Computed values

Within r2SCAN, Cu2MnSn (Cmcm) (-2.25% biaxial strain in the (100) plane) is found to have a lattice strain perpendicular to the (100) planes of 2.353 %.
Cd2ZnS3 (C2, #5) (biaxially strained by +2% in the (001) plane, cell otherwise fixed) was studied in HSE06@PBE, where its computed energy band gap equals 2.20 eV.